{"compound": "amorphous InGaZnO4", "system": "Ga atom (with a share of the trapped electrons; neighbours O at 1.89, 1.90 and 1.91 Å; nearest metal Zn at 2.46 Å; 2.65 Å from the defect) at interstitial H (charge -1; as a hydroxyl; nearest metals In at 2.6 Å, Zn at 2.6 Å, Ga at 2.7 Å, In at 2.7 Å and In at 2.7 Å)", "method": "DFT-r2SCAN", "remark": "a learned potential made the glass; metals trap two of the electrons, and in HSE06 such forms are almost never as stable as charge +1", "additional s electron count in the atom's sphere compared with its defect-free value": 0.10}